[rev-vdW-DF2] adsorbed I on F-precovered (10.1 nm⁻²) Si-terminated RhSi(011) of MnP type (cell axes ordered b < a < c), slab area 1.58 × 10⁻¹⁴ cm² per cell (remark: the surface itself rearranges; an adsorbed state may be short-lived; the layer has a lower arrangement that the search missed; may include a further rebuilding of the surface): minimum bond length from adsorbed-species iodine to surface rhodium = 2.67 Å